| compound | space group | case | functional | result |
|---|---|---|---|---|
| YPt2Cu | I4/mmm | (100) surface, 4.1 Å film | HSE03 | workfunction 3.70 eV |
| Ti5Ru3 | - | (110) film, about 9 Å thick, with Mn for the outermost Ru | HSE06 | computed VBM–CBM gap 0.00 eV |